Calculated properties

Task: estimate the PBEsol on HSE06 geometries result for Ti on Mg's site next to a vacancy of O in MgO [Fm-3m] (charge 0, spin 1, about C4v symmetry).
Answer: net spin on all the Mg atoms 0.21 electrons, net spin on all the O atoms 0.24 electrons and net spin on all the Ti atoms 1.55 electrons